Simulation summary

Rb₂AuI (space group P4/mmm, No. 123) was studied in BEEF-vdW (remark: without LO-TO splitting), where its highest-frequency Γ mode without LO–TO splitting equals 86 cm-1. Within SevenNet-0 (machine-learned potential), CaLa₂Ga₃ (space group P4/mmm, No. 123) (remark: without LO-TO splitting) is found to have a highest-frequency Γ mode without LO–TO splitting of 130 cm-1.